Calculated properties

Formula, Method, Remark, "E − E(P63mc, form 1) [meV atom⁻¹]"
rock salt silicon carbide, PW91, doubtful: it includes the strain energy of another functional's geometry, 774.5